First-principles data

* tetragonal ordered Ta₂.₅Nb₀.₅C₂ (#83): r²SCAN average DOS within approximately ±0.4 eV of the Fermi level 0.395 states/eV per atom, highest Gamma-point phonon wavenumber of the calculated cell 561.6 1/cm, ΔH_mix relative to Nb₃C₂ (P4/mbm) and Ta₃C₂ (P4/mbm) 0.280 meV/atom
* hexagonal Ta₂W₃N₅ (#187): r²SCAN (remark: doubtful) ab-plane electron-phonon resistivity at 300 K 57.34 μΩ-cm, ρ_c (phonon-limited, 300 K) 66.87 μΩ-cm, EPC constant λ 1.748, electron mean free path λ (300 K) 1.950 nm
* tetragonal Cu₂PS₄ (#121): r²SCAN lattice constant a 5.478 Å, lattice constant c 9.046 Å, density ρ 3.502 g/cm3, average nearest-neighbor distance 2.120 Å
* Ir3InAl2 (P4/mmm): r2SCAN+rVV10 formation energy -0.73 eV per atom
* In3P2As (P-3m1), +1% uniaxial strain along [0001]: r²SCAN lattice constant a 3.908 Å, lattice constant c 9.778 Å, density ρ 6.180 g/cm3, average nearest-neighbor distance 2.760 Å, shortest P nearest-neighbour distance 2.735 Å, maximum distance from P to its first-shell neighbors 2.768 Å
* KLiMg2Bi2 (P4mm): HSE calculated minimum direct energy gap 0.979 eV
* orthorhombic NbWCN (#31): r²SCAN formation energy -0.69 eV per atom
* tetragonal Zr₂Ir₂BiSb (#115): r²SCAN min. optical phonon freq. at Γ (imag. as negative) 93.32 1/cm
* trigonal KLaGeF₆ (#143): RS-DDH calculated minimum direct energy gap 8.731 eV
* Ru2Ni3 (C2/m): LDA (VWN) magnetic moment 0.16 μ_B/atom
* Cs2Al2As2S (C2/m), at 6 GPa: B3LYP calculated bandgap energy 2.84 eV
* tetragonal Be₂CuInS₄ (#121): PET-MAD-S 1.6 (machine-learned potential) G_H 40.35 GPa, polycrystalline Young's modulus (Hill) 104.3 GPa, elastic stiffness c11 115.8 GPa, elastic stiffness c12 61.56 GPa, elastic stiffness c13 68.22 GPa, elastic stiffness c33 126.5 GPa
* BaAuBSe3 (C2/m), at 6 GPa: GGA-PBEsol average volume per atom 21.6 Å^3/atom
* trigonal BaSrSeSO₈ (#156), (101̄0) biaxial strain, ε = +0.5%: r²SCAN lattice constant c 8.076 Å, density ρ 3.586 g/cm3, average nearest-neighbor distance 1.740 Å, shortest Se nearest-neighbour distance 1.639 Å, maximum distance from Se to its first-shell neighbors 1.641 Å, relative change in the (101̄0) interplanar spacing -0.490 %
* monoclinic KSnFI₂ (#11): MS-PBEl (remark: doubtful) CBM effective mass 0.82 mₑ
* orthorhombic Ti₃Ir₂AgGaAl₂ (#38): GGA-PBEsol formation energy -0.62 eV per atom
* tetragonal Nb₅Mo₃ (#123): r2SCAN+SOC average volume per atom 17.0 Å^3/atom
* BaCu2Se2 (P-3m1), on the lattice of SrCu2Se2: r²SCAN min. optical phonon freq. at Γ (imag. as negative) 48.42 1/cm
* trigonal Ru₃AlNi₂ (#156): GGA-PBEsol density ρ 9.874 g/cm3, average nearest-neighbor distance 2.506 Å, lattice constant a 2.683 Å, lattice constant c 12.07 Å, average Al-site bond length (12 nearest neighbors) 2.599 Å
* AlB2-type TiB₂: GGA-PBEsol EPC constant λ 0.116, electron mean free path λ (300 K) 40.66 nm
* tetragonal ScHfGa₆ (#123): r²SCAN average volume per atom 16.8 Å^3/atom
* monoclinic Na₂LiN₉ (#12): optB86b-vdW hole eff. mass (directional harmonic avg.) 2.198 mₑ, ΔH_mix relative to NaN₃ (R3̄m) and LiN₃ (R3̄m) 8.112 meV/atom
* trigonal Cr₆S (#162): GGA-PBEsol (remark: without LO-TO splitting) highest phonon wavenumber at q = 0 (without LO–TO splitting) 533 1/cm
* NiCu4Al5 (P4/mmm): LAK (remark: doubtful: it includes the strain energy of another functional's geometry) formation energy -0.26 eV per atom